Simulation summary

When the gas-phase abstraction Rh(MeCp)(chd) + F → Rh(cyclo[C(CH2)CHCHCHCH])(chd) + HF (chd: 1,3-cyclohexadiene) is calculated with transition-state theory with Eckart tunneling on PW6B95-D3(BJ)//ωB97X-D3(BJ) (remark: not checked against measurements; in ωB97M-V at 300 °C it's limited by collisions, so only an upper bound; overstated, as the saddle lies below the reactants), the common logarithm of the high-pressure limiting rate coefficient in cm³ molecule⁻¹ s⁻¹ at 100 °C is -9.3, the common logarithm of the high-pressure limiting rate coefficient in cm³ molecule⁻¹ s⁻¹ at 200 °C is -9.2, the common logarithm of the high-pressure limiting rate coefficient in cm³ molecule⁻¹ s⁻¹ at 300 °C is -9.2 and the common logarithm of the high-pressure limiting rate coefficient in cm³ molecule⁻¹ s⁻¹ at 400 °C is -9.2.

When the gas-phase addition Mo((CH3)3CN)2Cl2 + HI → Mo((CH3)3CNH)((CH3)3CN)Cl2I is calculated with transition-state theory with Eckart tunneling on ωB97M-V//ωB97X-D3(BJ) (remark: not checked against measurements; may be far slower at low pressure), the common logarithm of the high-pressure limiting rate coefficient in cm³ molecule⁻¹ s⁻¹ at 100 °C is -15.9, the common logarithm of the high-pressure limiting rate coefficient in cm³ molecule⁻¹ s⁻¹ at 200 °C is -15.5, the common logarithm of the high-pressure limiting rate coefficient in cm³ molecule⁻¹ s⁻¹ at 300 °C is -15.1 and the common logarithm of the high-pressure limiting rate coefficient in cm³ molecule⁻¹ s⁻¹ at 400 °C is -14.9.

When the gas-phase abstraction MoH2(EtCp)2 + H → MoH2(cyclo[C(CH2CH2)CHCHCHCH])(EtCp) + H2 is calculated with transition-state theory with Eckart tunneling on r2SCAN-D4//ωB97X-D3(BJ) (remark: not checked against measurements), the common logarithm of the high-pressure limiting rate coefficient in cm³ molecule⁻¹ s⁻¹ at 100 °C is -12.1, the common logarithm of the high-pressure limiting rate coefficient in cm³ molecule⁻¹ s⁻¹ at 200 °C is -11.9, the common logarithm of the high-pressure limiting rate coefficient in cm³ molecule⁻¹ s⁻¹ at 300 °C is -11.7 and the common logarithm of the high-pressure limiting rate coefficient in cm³ molecule⁻¹ s⁻¹ at 400 °C is -11.5.

When the gas-phase protolysis SiH2I2 + (CH3)3CNH2 → SiHI2NHC(CH3)3 + H2 is calculated with transition-state theory with Eckart tunneling on PBE0-D3(BJ)//ωB97X-D3(BJ) (remark: the same calculation in ωB97M-V missed its lab check on rates), the common logarithm of the high-pressure limiting rate coefficient in cm³ molecule⁻¹ s⁻¹ at 100 °C is -31.5, the common logarithm of the high-pressure limiting rate coefficient in cm³ molecule⁻¹ s⁻¹ at 200 °C is -28.4, the common logarithm of the high-pressure limiting rate coefficient in cm³ molecule⁻¹ s⁻¹ at 300 °C is -26.3 and the common logarithm of the high-pressure limiting rate coefficient in cm³ molecule⁻¹ s⁻¹ at 400 °C is -24.7.

We ran transition-state theory with Eckart tunneling on PW6B95-D3(BJ)//ωB97X-D3(BJ) on the gas-phase reaction MoO2F2 + CH3CH(CH3)OH → MoO2(CH3CH(CH3)O)F + HF (remark: the same calculation in ωB97M-V missed its lab check on rates) and found that its common logarithm of the high-pressure limiting rate coefficient in cm³ molecule⁻¹ s⁻¹ at 100 °C is -16.1, its common logarithm of the high-pressure limiting rate coefficient in cm³ molecule⁻¹ s⁻¹ at 200 °C is -16.0, its common logarithm of the high-pressure limiting rate coefficient in cm³ molecule⁻¹ s⁻¹ at 300 °C is -15.9 and its common logarithm of the high-pressure limiting rate coefficient in cm³ molecule⁻¹ s⁻¹ at 400 °C is -15.8.

When MoBr4 + SiH2Cl2 → Mo(SiHCl2)Br3 + HBr (silylation, gas phase) is calculated with transition-state theory with Eckart tunneling on ωB97M-V//ωB97X-D3(BJ) (ωB97X-V for some structures) (remark: not checked against measurements), the common logarithm of the high-pressure limiting rate coefficient in cm³ molecule⁻¹ s⁻¹ at 100 °C is -33.5, the common logarithm of the high-pressure limiting rate coefficient in cm³ molecule⁻¹ s⁻¹ at 200 °C is -29.4, the common logarithm of the high-pressure limiting rate coefficient in cm³ molecule⁻¹ s⁻¹ at 300 °C is -26.6 and the common logarithm of the high-pressure limiting rate coefficient in cm³ molecule⁻¹ s⁻¹ at 400 °C is -24.7.

We ran transition-state theory with Eckart tunneling on PW6B95-D3(BJ)//ωB97X-D3(BJ) on the homogeneous gas reaction SiH(CH3)3 + SiHCl → CH3SiH(CH3)SiHClCH3 (bond insertion) (remark: the same calculation in ωB97M-V missed its lab check on rates; may be far slower at low pressure) and found that its common logarithm of the high-pressure limiting rate coefficient in cm³ molecule⁻¹ s⁻¹ at 100 °C is -23.3, its common logarithm of the high-pressure limiting rate coefficient in cm³ molecule⁻¹ s⁻¹ at 200 °C is -21.6, its common logarithm of the high-pressure limiting rate coefficient in cm³ molecule⁻¹ s⁻¹ at 300 °C is -20.4 and its common logarithm of the high-pressure limiting rate coefficient in cm³ molecule⁻¹ s⁻¹ at 400 °C is -19.5.

We ran transition-state theory with Eckart tunneling on CCSD(T)//ωB97X-D3(BJ) on the gas-phase proton-transfer reaction WO(NH2)2F2 + NH3 → WO(NH2)3F + HF (remark: the same calculation in ωB97M-V missed its lab check on rates; its basis overbinds saddles with such heavy atoms, so the barrier is probably too low) and found that its common logarithm of the high-pressure limiting rate coefficient in cm³ molecule⁻¹ s⁻¹ at 100 °C is -19.1, its common logarithm of the high-pressure limiting rate coefficient in cm³ molecule⁻¹ s⁻¹ at 200 °C is -17.9, its common logarithm of the high-pressure limiting rate coefficient in cm³ molecule⁻¹ s⁻¹ at 300 °C is -17.1 and its common logarithm of the high-pressure limiting rate coefficient in cm³ molecule⁻¹ s⁻¹ at 400 °C is -16.5.

When the homogeneous gas reaction SiCl(CH3)3 + SiHCl → CH3SiHClSiCl(CH3)CH3 (bond insertion) is calculated with transition-state theory with Eckart tunneling on ωB97M-V//ωB97X-D3(BJ) (remark: this method missed its lab check on rates; may be far slower at low pressure), the common logarithm of the high-pressure limiting rate coefficient in cm³ molecule⁻¹ s⁻¹ at 100 °C is -25.1, the common logarithm of the high-pressure limiting rate coefficient in cm³ molecule⁻¹ s⁻¹ at 200 °C is -22.9, the common logarithm of the high-pressure limiting rate coefficient in cm³ molecule⁻¹ s⁻¹ at 300 °C is -21.5 and the common logarithm of the high-pressure limiting rate coefficient in cm³ molecule⁻¹ s⁻¹ at 400 °C is -20.5.

We ran transition-state theory with Eckart tunneling on PW6B95-D3(BJ)//ωB97X-D3(BJ) on the gas-phase protolysis WOF4 + H2O2 → WO(OOH)F3 + HF (remark: the same calculation in ωB97M-V missed its lab check on rates) and found that its common logarithm of the high-pressure limiting rate coefficient in cm³ molecule⁻¹ s⁻¹ at 100 °C is -19.0, its common logarithm of the high-pressure limiting rate coefficient in cm³ molecule⁻¹ s⁻¹ at 200 °C is -17.9, its common logarithm of the high-pressure limiting rate coefficient in cm³ molecule⁻¹ s⁻¹ at 300 °C is -17.2 and its common logarithm of the high-pressure limiting rate coefficient in cm³ molecule⁻¹ s⁻¹ at 400 °C is -16.6.

When the gas-phase addition MoOCl4 + HBr → Mo(OH)BrCl4 is calculated with transition-state theory with Eckart tunneling on ωB97M-V//ωB97X-D3(BJ) (remark: not checked against measurements; may be far slower at low pressure), the common logarithm of the high-pressure limiting rate coefficient in cm³ molecule⁻¹ s⁻¹ at 100 °C is -29.6, the common logarithm of the high-pressure limiting rate coefficient in cm³ molecule⁻¹ s⁻¹ at 200 °C is -26.3, the common logarithm of the high-pressure limiting rate coefficient in cm³ molecule⁻¹ s⁻¹ at 300 °C is -24.0 and the common logarithm of the high-pressure limiting rate coefficient in cm³ molecule⁻¹ s⁻¹ at 400 °C is -22.4.

We ran transition-state theory with Eckart tunneling on PW6B95-D3(BJ)//ωB97X-D3(BJ) on the bimolecular gas-phase exchange ZnH(C2H5) + SiH4 → ZnH2 + SiH3CH2CH3 (remark: not checked against measurements) and found that its common logarithm of the high-pressure limiting rate coefficient in cm³ molecule⁻¹ s⁻¹ at 100 °C is -30.8, its common logarithm of the high-pressure limiting rate coefficient in cm³ molecule⁻¹ s⁻¹ at 200 °C is -27.1, its common logarithm of the high-pressure limiting rate coefficient in cm³ molecule⁻¹ s⁻¹ at 300 °C is -24.6 and its common logarithm of the high-pressure limiting rate coefficient in cm³ molecule⁻¹ s⁻¹ at 400 °C is -22.8.

When the gas-phase oxidative addition of Si2H6 to Pt(CH3)2(CO)2 to form Pt(SiH3)2(CH3)2(CO)2 is calculated with transition-state theory with Eckart tunneling on CCSD(T)//ωB97X-D3(BJ) (remark: the same calculation in ωB97M-V missed its lab check on rates; may be far slower at low pressure; its basis overbinds saddles with such heavy atoms, so the barrier is probably too low), the common logarithm of the high-pressure limiting rate coefficient in cm³ molecule⁻¹ s⁻¹ at 100 °C is -28.0, the common logarithm of the high-pressure limiting rate coefficient in cm³ molecule⁻¹ s⁻¹ at 200 °C is -25.3, the common logarithm of the high-pressure limiting rate coefficient in cm³ molecule⁻¹ s⁻¹ at 300 °C is -23.5 and the common logarithm of the high-pressure limiting rate coefficient in cm³ molecule⁻¹ s⁻¹ at 400 °C is -22.2.

We ran transition-state theory with Eckart tunneling on ωB97M-V//ωB97X-D3(BJ) on the gas-phase silylation Ga(CH3)3 + Si2Cl6 → Ga(SiCl3)(CH3)2 + SiCl3CH3 (remark: not checked against measurements) and found that its common logarithm of the high-pressure limiting rate coefficient in cm³ molecule⁻¹ s⁻¹ at 100 °C is -31.4, its common logarithm of the high-pressure limiting rate coefficient in cm³ molecule⁻¹ s⁻¹ at 200 °C is -28.1, its common logarithm of the high-pressure limiting rate coefficient in cm³ molecule⁻¹ s⁻¹ at 300 °C is -25.8 and its common logarithm of the high-pressure limiting rate coefficient in cm³ molecule⁻¹ s⁻¹ at 400 °C is -24.2.

When the gas-phase proton-transfer reaction SiI3OCH3 + HI → SiI4 + CH3OH is calculated with transition-state theory with Eckart tunneling on CCSD(T)//ωB97X-D3(BJ) (remark: the same calculation in ωB97M-V missed its lab check on rates; its basis overbinds saddles with such heavy atoms, so the barrier is probably too low), the common logarithm of the high-pressure limiting rate coefficient in cm³ molecule⁻¹ s⁻¹ at 100 °C is -29.0, the common logarithm of the high-pressure limiting rate coefficient in cm³ molecule⁻¹ s⁻¹ at 200 °C is -25.9, the common logarithm of the high-pressure limiting rate coefficient in cm³ molecule⁻¹ s⁻¹ at 300 °C is -23.8 and the common logarithm of the high-pressure limiting rate coefficient in cm³ molecule⁻¹ s⁻¹ at 400 °C is -22.4.

We ran transition-state theory with Eckart tunneling on PBE0-D3(BJ)//ωB97X-D3(BJ) on the bimolecular gas-phase exchange WCl5 + GeH4 → WHCl4 + GeH3Cl (remark: not checked against measurements; strong spin-orbit coupling is left out) and found that its common logarithm of the high-pressure limiting rate coefficient in cm³ molecule⁻¹ s⁻¹ at 100 °C is -22.8, its common logarithm of the high-pressure limiting rate coefficient in cm³ molecule⁻¹ s⁻¹ at 200 °C is -20.8, its common logarithm of the high-pressure limiting rate coefficient in cm³ molecule⁻¹ s⁻¹ at 300 °C is -19.4 and its common logarithm of the high-pressure limiting rate coefficient in cm³ molecule⁻¹ s⁻¹ at 400 °C is -18.4.